Calculations on ordered SnI1.5Br0.5 [No. 166] with r2SCAN+rVV10 with independent particles and r2SCAN+rVV10's gap, where absorption reaches 1 per μm yield a photon energy at which absorption reaches 1 per μm of 2.37 eV. With r2SCAN with independent particles and vdW-DF-cx's gap, where absorption reaches 1 per μm, we obtain for HgBaS2 [No. 36] a photon energy at which absorption reaches 1 per μm of 1.20 eV. With r2SCAN+rVV10 with independent particles and r2SCAN+rVV10's gap, where absorption reaches 1 per μm, we obtain for Mg4KAs3 [No. 166] a photon energy at which absorption reaches 1 per μm of 1.79 eV. With r2SCAN with independent particles and HSE06's gap, where absorption reaches 1 per μm, we obtain for AlScCO [No. 166] (gap: HSE06, wavelength: 589, thickness: 500) (remark: by direct transitions alone, 1.75 eV above the indirect gap) a photon energy at which absorption reaches 1 per μm of 2.93 eV. With r2SCAN+rVV10 with independent particles and r2SCAN+rVV10's gap, where absorption reaches 1 per μm, we obtain for SnIn2MgP4 [No. 121] a photon energy at which absorption reaches 1 per μm of 1.51 eV. With r2SCAN+rVV10 with independent particles and HSE06's gap, where absorption reaches 1 per μm, we obtain for Janus SnSeS [P3m1] (remark: by direct transitions alone, 0.58 eV above the indirect gap) a photon energy at which absorption reaches 1 per μm of 2.21 eV. Calculations on SiI2 (silicon diiodide) [No. 62] with an independent-particle absorption spectrum (r2SCAN, shifted to HSE06's gap) (remark: by direct transitions alone, 0.08 eV above the indirect gap) yield a photon energy at which absorption reaches 1 per μm of 1.82 eV. Calculations on NiNa2P2 [No. 63] with r2SCAN with independent particles and r2SCAN's gap, where absorption reaches 1 per μm (remark: by direct transitions alone, 0.23 eV above the indirect gap) yield a photon energy at which absorption reaches 1 per μm of 0.45 eV. Calculations on ZrZnN2 [No. 166] with r2SCAN+D4 with independent particles and r2SCAN+D4's gap, where absorption reaches 1 per μm (remark: by direct transitions alone, 0.65 eV above the indirect gap) yield a photon energy at which absorption reaches 1 per μm of 1.45 eV. Calculations on Cs3OBr [No. 194] with r2SCAN+rVV10 with independent particles and HSE06's gap, where absorption reaches 1 per μm yield a photon energy at which absorption reaches 1 per μm of 3.23 eV. Calculations on K2O (potassium oxide) [No. 62] with r2SCAN with independent particles and HSE06's gap, where absorption reaches 1 per μm yield a photon energy at which absorption reaches 1 per μm of 3.92 eV. With r2SCAN+rVV10 with independent particles and HSE06's gap, where absorption reaches 1 per μm, we obtain for SiICl [No. 12] (remark: by direct transitions alone, 0.11 eV above the indirect gap) a photon energy at which absorption reaches 1 per μm of 2.15 eV. With r2SCAN+D4 with independent particles and r2SCAN+D4's gap, where absorption reaches 1 per μm, we obtain for ZnSbAs [No. 33] a photon energy at which absorption reaches 1 per μm of 1.24 eV. Calculations on Ba2HfTiO6 [Fm-3m] with r2SCAN with independent particles and HSE06's gap, where absorption reaches 1 per μm yield a photon energy at which absorption reaches 1 per μm of 4.14 eV. Calculations on hexagonal yttrium orthoaluminate with an independent-particle absorption spectrum (r2SCAN, shifted to HSE06's gap) (remark: by direct transitions alone, 0.56 eV above the indirect gap) yield a photon energy at which absorption reaches 1 per μm of 5.91 eV. With an independent-particle absorption spectrum (r2SCAN, shifted to HSE06's gap), we obtain for SbTeI (antimony telluroiodide) [No. 12] (remark: by direct transitions alone, 0.42 eV above the indirect gap) a photon energy at which absorption reaches 1 per μm of 1.61 eV. With r2SCAN+rVV10 with independent particles and r2SCAN+rVV10's gap, where absorption reaches 1 per μm, we obtain for AgRb2P [No. 63] a photon energy at which absorption reaches 1 per μm of 1.76 eV. With r2SCAN+rVV10 with independent particles and HSE06's gap, where absorption reaches 1 per μm, we obtain for CsZnSb [P63/mmc] (remark: by direct transitions alone, 0.13 eV above the indirect gap) a photon energy at which absorption reaches 1 per μm of 1.25 eV. Calculations on Nb6Ba3Si4O26 [No. 189] with r2SCAN with independent particles and HSE06's gap, where absorption reaches 1 per μm (remark: 0.37 eV above the gap) yield a photon energy at which absorption reaches 1 per μm of 4.24 eV. With r2SCAN+rVV10 with independent particles and HSE06's gap, where absorption reaches 1 per μm, we obtain for AuRbS [No. 63] (gap: HSE06, wavelength: 589, thickness: 500) (remark: by direct transitions alone, 0.55 eV above the indirect gap) a photon energy at which absorption reaches 1 per μm of 3.42 eV. Calculations on RbKSe2 [P-62m] with r2SCAN+rVV10 with independent particles and HSE06's gap, where absorption reaches 1 per μm (remark: by direct transitions alone, 2.15 eV above the indirect gap) yield a photon energy at which absorption reaches 1 per μm of 4.00 eV. With r2SCAN+rVV10 with independent particles and HSE06's gap, where absorption reaches 1 per μm, we obtain for BaAlGeF [P3m1] (remark: by direct transitions alone, 0.82 eV above the indirect gap) a photon energy at which absorption reaches 1 per μm of 1.75 eV. With PBE with independent particles and HSE06's gap, where absorption reaches 1 per μm, we obtain for BaSbSe2I [No. 63] (gap: HSE06, wavelength: 589, thickness: 500) a photon energy at which absorption reaches 1 per μm of 1.55 eV. With r2SCAN with independent particles and HSE06's gap, where absorption reaches 1 per μm, we obtain for HgAsO3 [No. 162] (remark: by direct transitions alone, 0.36 eV above the indirect gap) a photon energy at which absorption reaches 1 per μm of 2.89 eV.